Simulation summary

HSE06 run on monoclinic Ag6Ge2O7 (P21, no. 4), -1% uniaxial strain along [001] finished: distance from Ge to its farthest first-shell neighbor = 1.795 Å, mean ε_trans = 0.384 %
r2SCAN run on orthorhombic PtCrTi2 (Ama2, no. 40) (remark: not the ground state; doubtful) finished: near-Fermi-level density of states (DOS, window half-width ≈ 0.2 eV) = 0.682 states/eV per atom, spin polarisation in the vicinity of the Fermi level = -28.67 %, maximum spin magnetic moment on a single atom = 2.503 μB
PBEsol run on tetragonal AlAgGeS4 (I-4, no. 82), +1% uniaxial strain along [001] finished: strong-absorption onset (α = 10 μm⁻¹) = 2.422 eV, reflectance at 589 nm = 25.89 %, RI at 589 nm = 3.071, extinction coefficient at 589 nm = 0.017, RI at 193 nm = 2.244, extinction coefficient at 193 nm = 1.767
MS-PBEl run on orthorhombic CaB2S4 (Cccm, no. 66) finished: calculated band gap = 2.83 eV
HSE06 run on orthorhombic GaAgNi4 (Cmmm, no. 65) finished: bulk modulus B0 = 171 GPa
MN12-L run on hexagonal GaAu2Cd (P63/mmc, no. 194) finished: near-Fermi-level density of states (DOS, window half-width ≈ 0.2 eV) = 0.204 states/eV per atom
HSE06 run on TiNi6Si (P4/mmm) finished: near-Fermi-level density of states (DOS, window half-width ≈ 0.2 eV) = 0.183 states/eV per atom, modulus of rigidity (Hill average) = 107.7 GPa, Hill Young's modulus EH = 278.2 GPa, elastic stiffness constant C11 = 325.8 GPa, elastic stiffness constant C12 = 163.3 GPa, elastic stiffness constant C13 = 177.7 GPa
Stillinger-Weber (force field) run on HgCd2S2Te (P3m1) finished: modulus of rigidity (Hill average) = 25.58 GPa, Hill Young's modulus EH = 66.22 GPa, elastic stiffness constant C11 = 86.04 GPa, elastic stiffness constant C12 = 35.90 GPa, elastic stiffness constant C13 = 35.14 GPa, elastic stiffness constant C33 = 99.05 GPa
PBEsol run on hexagonal SnPdSc (P-62m, no. 189), +2% uniaxial strain along [0001], other dimensions held finished: near-Fermi-level density of states (DOS, window half-width ≈ 0.2 eV) = 0.348 states/eV per atom, strain energy = 2.729 meV per atom, uniaxial normal stress (compression negative) = 2.476 GPa
r2SCAN run on Si3C2Ge (Cm), +1.5% biaxial strain in the (001) plane finished: near-Fermi-level density of states (DOS, window half-width ≈ 0.4 eV) = 0.123 states/eV per atom
MACE-MPA-0 (machine-learned potential) run on tetragonal InFe7CN (P4/nmm, no. 129) finished: bulk modulus B0 = 195 GPa
PET-MAD-S 1.6 (machine-learned potential) run on pavonite (Bi3AgS5), +3% biaxial strain in the (100) plane, other dimensions held finished: strain energy = 12.56 meV per atom, average in-plane stress (σxx + σyy)/2 (tensile > 0) = 2.487 GPa
PBEsol0 run on KLuO2 (P63/mmc), at 10 GPa finished: calculated lowest direct band-gap energy E_dir = 6.644 eV
evGW0@r²SCAN run on tetragonal GaScAg2S4 (I-42m, no. 121) finished: calculated lowest direct band-gap energy E_dir = 2.961 eV
PBEsol+DMFT run on rhombohedral ZrV3S8 (R-3m, no. 166) finished: largest long-lived d-shell local moment in the paramagnetic state = 0.604 μB, largest equal-time local magnetic moment of any d shell = 1.856 μB, mass enhancement m*/m = 1.518
r2SCAN run on orthorhombic Fe3O4 (Cmcm, no. 63), at 15 GPa (remark: not the ground state) finished: net magnetic moment μ = 2.00 μ_B/atom [experiment: Fe3O4 (magnetite) at ambient pressure: saturation moment per atom 0.586 μB (extrapolated to 0 K)]